Computed values

Crystal	Symmetry	Theory	Result
orthorhombic Ag2BiAsSe4	Imma	N12	electronic DOS in a window of about ±0.4 eV centered on the Fermi energy 0.140 states/eV per atom
tetragonal YHfPt6	P4/mmm	MGGAC	electronic DOS in a window of about ±0.2 eV centered on the Fermi energy 0.403 states/eV per atom